First-principles data

a-InGaZnO₄ at a low density of 5.53 g/cm³, Ga atom (bonded to 4 O; 3.88 Å from the defect) at an O vacancy holding two H (charge 0; as two H on metals; the missing O was bonded to 3 In and 1 Ga; nearest metals Ga at 1.9 Å, In at 2.3 Å, In at 2.4 Å, In at 2.8 Å and In at 3.6 Å) | LAK on r2SCAN geometries (remark: such values missed their lab check; a learned potential made the glass; includes a lasting rearrangement of the glass) | quadrupole coupling C_Q of ⁷¹Ga: 21.1 MHz
a-In-Ga-O (cation ratio In:Ga = 1:1), Ga atom (bonded to 4 O at 1.82 to 1.88 Å) (the higher in coupling of 2 such), quenched structure 3, no defects | r2SCAN (remark: such values missed their lab check; a learned potential made the glass) | quadrupole coupling C_Q of ⁷¹Ga: 7.6 MHz | field-gradient asymmetry η: 0.53
amorphous multicomponent oxide with In, Ga and Zn cations in a mole ratio of 1:3:2, Ga atom (with a share of the trapped electrons; neighbours O at 1.90, 1.92 and 1.95 Å; nearest metal Ga at 2.40 Å; 1.79 Å from the defect) at an O vacancy holding one H (charge -1; as H on metal; the missing O was bonded to 3 Ga; nearest metals Ga at 1.6 Å, Ga at 1.8 Å, Ga at 2.1 Å, Ga at 3.4 Å and Ga at 3.6 Å) | LAK on r2SCAN geometries (remark: such values missed their lab check; a learned potential made the glass; metals trap two of the electrons, and in HSE06 such forms are almost never as stable as charge +1) | quadrupole coupling C_Q of ⁷¹Ga: -25.1 MHz | field-gradient asymmetry η: 0.66
amorphous multicomponent oxide with In, Ga and Zn cations in a mole ratio of 2:2:1, Ga atom (bonded to 4 O at 1.83 to 1.89 Å), quenched structure 1, no defects | r2SCAN with semicore states (remark: such values missed their lab check; a learned potential made the glass) | quadrupole coupling C_Q of ⁷¹Ga: -7.9 MHz
amorphous multicomponent oxide with In, Ga and Zn cations in a mole ratio of 3:2:1, Ga atom (bonded to 4 O; 3.80 Å from the defect) at an O vacancy holding two H (charge 0; as two H on metals; the missing O was bonded to 2 In, 1 Ga and 1 Zn; nearest metals Zn at 1.9 Å, Ga at 2.1 Å, In at 2.5 Å, In at 3.1 Å and In at 3.6 Å) | LAK on r2SCAN geometries (remark: such values missed their lab check; a learned potential made the glass) | quadrupole coupling C_Q of ⁷¹Ga: 28.8 MHz
amorphous multicomponent oxide with In, Ga and Zn cations in a mole ratio of 10:1:1, Ga atom (bonded to 6 O; 3.67 Å from the defect) at an O vacancy holding one H (charge +1; as H on metal; the missing O was bonded to 4 In; nearest metals In at 2.0 Å, In at 2.3 Å, In at 2.6 Å, In at 2.7 Å and Ga at 3.4 Å) | r2SCAN (remark: such values missed their lab check; a learned potential made the glass; the sign means little, as η is near 1) | quadrupole coupling C_Q of ⁷¹Ga: 13.0 MHz | field-gradient asymmetry η: 0.95
Ga₂O₃ with an amorphous structure, Ga atom (bonded to 5 O; 2.62 Å from the defect) at interstitial H (charge -1; as a hydroxyl; nearest metals Ga at 2.6 Å, Ga at 2.6 Å, Ga at 2.8 Å, Ga at 2.8 Å and Ga at 2.9 Å) | HSE06 on r2SCAN geometries (remark: such values missed their lab check; a learned potential made the glass; metals trap two of the electrons, and in HSE06 such forms are almost never as stable as charge +1) | quadrupole coupling C_Q of ⁷¹Ga: -17.8 MHz
a-Ga-Zn-O (cation ratio Ga:Zn = 5:1), Ga atom (bonded to 4 O; to 5 O without the defect; 2.61 Å from the defect) at interstitial H (charge -1; as a hydroxyl; nearest metals Ga at 2.5 Å, Ga at 2.6 Å, Ga at 2.6 Å, Ga at 2.7 Å and Ga at 2.8 Å) | HSE06 on r2SCAN geometries (remark: such values missed their lab check; a learned potential made the glass; metals trap two of the electrons, and in HSE06 such forms are almost never as stable as charge +1) | quadrupole coupling C_Q of ⁷¹Ga: -21.1 MHz
amorphous multicomponent oxide with In, Ga and Zn cations in a mole ratio of 3:1:1, Ga atom (bonded to 4 O at 1.83 to 1.88 Å), quenched structure 2, no defects | HSE06 on r2SCAN geometries (remark: such values missed their lab check; a learned potential made the glass) | quadrupole coupling C_Q of ⁷¹Ga: 21.1 MHz
amorphous In-Ga-Zn oxide (In:Ga:Zn = 2:3:1), Ga atom (bonded to 4 O; to 5 O without the defect; 2.24 Å from the defect) at an O vacancy holding one H (charge +1; as H on metal; the missing O was bonded to 1 In, 2 Ga and 1 Zn; nearest metals Ga at 2.0 Å, Ga at 2.2 Å, Zn at 2.2 Å, In at 2.6 Å and Ga at 2.9 Å) | LAK on r2SCAN geometries (remark: such values missed their lab check; a learned potential made the glass; includes a lasting rearrangement of the glass; the sign means little, as η is near 1) | quadrupole coupling C_Q of ⁷¹Ga: 15.5 MHz
amorphous In-Ga-Zn oxide (In:Ga:Zn = 1:2:1), Ga atom (bonded to 4 O at 1.84 to 1.91 Å), defect-free, quenched sample 2 | r2SCAN (remark: such values missed their lab check; a learned potential made the glass) | quadrupole coupling C_Q of ⁷¹Ga: -13.4 MHz | field-gradient asymmetry η: 0.63
a-In-Ga-O (cation ratio In:Ga = 1:5), Ga atom (bonded to 5 O; 3.88 Å from the defect) at interstitial H (charge -1; as H on metal; nearest metals Ga at 1.7 Å, In at 2.0 Å, Ga at 3.1 Å, Ga at 3.2 Å and Ga at 3.2 Å) | HSE06 on r2SCAN geometries (remark: such values missed their lab check; a learned potential made the glass; usually not the lowest form at this charge; includes a lasting rearrangement of the glass) | quadrupole coupling C_Q of ⁷¹Ga: 21.3 MHz